Simulation summary

At the DFT-PBE level, ZrSiO4 (Cmmm) shows a compression modulus of 231 GPa. In the lab, ZrSiO4 (zircon, I41/amd) shows a bulk modulus of 225 GPa. According to DFT-PBE, Sc (P6/mmm) has a compression modulus of 54 GPa. In experiments on Sc (P63/mmc), the bulk modulus is 56 GPa (polycrystal, 298 K). According to DFT-PBEsol, Lu2AsPO8 (I-4m2) has a compression modulus of 157 GPa. According to GFN1-xTB (tight binding), Al6P5As (R3) has a compression modulus of 69 GPa. According to DFT-PBEsol, HfYC2 (R-3m) has a compression modulus of 183 GPa. At the DFT-PBE level, Na8SeS3 (Pm-3m) shows a compression modulus of 27 GPa. According to PET-OMat-S (machine-learned potential), MnWB8 (P2/m) has a compression modulus of 238 GPa. At the DFT-PBEsol level, cubic TiSrO3 shows a compression modulus of 186 GPa. Measurements on it find a bulk modulus of 174.1 GPa (adiabatic). According to DFT-PBE, Cu3NaOS (R3m) has a compression modulus of 36 GPa. At the optB88-vdW level, NbNaSe2 (P63/mmc) shows a compression modulus of 67 GPa. According to PET-OMat-S (machine-learned potential), Cu3NbSe3S (R3m) has a compression modulus of 36 GPa. According to DFT (LDA), zinc-blende CdS (F-43m) has a compression modulus of 69 GPa. As measured, CdS (hexagonal, P63mc) has a bulk modulus of 59 GPa (293 K, polycrystal average from single-crystal data).